DFT results

[DFT (LDA)] Ir7Rh3 (C2/m), (100) surface, 13.5 Å film: average DOS within approximately ±0.2 eV of the Fermi level = 1.240 states/eV per atom
[DFT-r2SCAN] BiPd4Pt4 (I4/mmm), (100)-oriented surface, film 4.2 angstroms in thickness: average DOS within approximately ±0.2 eV of the Fermi level = 1.605 states/eV per atom
[DFT (LDA)] AlAg3 (C2/c), (001)-oriented surface, film 4.7 angstroms in thickness: average DOS within approximately ±0.2 eV of the Fermi level = 0.425 states/eV per atom
[BEEF-vdW] Sr4RhAg2, (110) film, about 13 Å thick (on the ordered crystal's own axes), with Ba for the outermost Sr: average DOS within approximately ±0.2 eV of the Fermi level = 0.694 states/eV per atom
[HISS] Al3Ru5Ti2 (P2/m), (110)-oriented surface, film 5.5 angstroms in thickness: average DOS within approximately ±0.2 eV of the Fermi level = 0.301 states/eV per atom
[WC] In4Pt (P4/nbm) (remark: doubtful): average DOS within approximately ±0.2 eV of the Fermi level = 0.379 states/eV per atom
[DFT (LDA)] AlPd2Sr (Pmmn), (010)-oriented surface, film 3.4 angstroms in thickness (remark: doubtful): average DOS within approximately ±0.2 eV of the Fermi level = 1.211 states/eV per atom
[vdW-DF3-opt1] Zn3AgRh2 (Cmmm), (010)-oriented surface, film 12.7 angstroms in thickness: average DOS within approximately ±0.2 eV of the Fermi level = 0.327 states/eV per atom
[AM05] PdCo5 (P4/mmm), (110)-oriented surface, film 3.6 angstroms in thickness: average DOS within approximately ±0.2 eV of the Fermi level = 1.220 states/eV per atom, maximum local spin moment = 1.915 Bohr magnetons
[DFT-HSE06] TiSe (P-6m2), (11-20) surface, 8.4 Å film: average DOS within approximately ±0.2 eV of the Fermi level = 0.322 states/eV per atom
[DFT-PBEsol] Hf3Si2, film with its surfaces parallel to the (101) planes, ≈8-Å-thick layer: average DOS within approximately ±0.2 eV of the Fermi level = 0.810 states/eV per atom
[DFT-PBEsol] Ga2Ni4La2Ca (C2/m), (010)-oriented surface, film 6.2 angstroms in thickness: average DOS within approximately ±0.2 eV of the Fermi level = 0.821 states/eV per atom
[DFT-r2SCAN] IrRu3 (Imm2), (100)-oriented surface, film 4.1 angstroms in thickness: average DOS within approximately ±0.2 eV of the Fermi level = 1.675 states/eV per atom
[DFT (LDA)] Au2Ca4Sr (P21/m), (100)-oriented surface, film 7.6 angstroms in thickness: average DOS within approximately ±0.2 eV of the Fermi level = 0.806 states/eV per atom
[DFT (LDA)] Cr2ScTe4 (C2/m): average DOS within approximately ±0.2 eV of the Fermi level = 0.540 states/eV per atom, spin polarisation in the vicinity of the Fermi level = 43.85 %, maximum local spin moment = 3.153 Bohr magnetons
[BEEF-vdW] Ba4Zn2In (R-3m), (10-11) surface, 4.9 Å film: average DOS within approximately ±0.2 eV of the Fermi level = 1.388 states/eV per atom